Simulation summary

Si(110) with adsorbed H covering the rest of the surface, band of the torsion of SiH bonded to Si (mixed with the bend of H bonded to two Si; one mode per cell) at the reacting site after the step SiH2Cl* → SiH* + HCl(g) (at two bonded surface atoms (Si-SiH2Cl and Si-H)), lateral cell size 1.3 nm²
functional: PBEsol
remark: the product may have lower forms
harmonic frequency ω: 478 cm⁻¹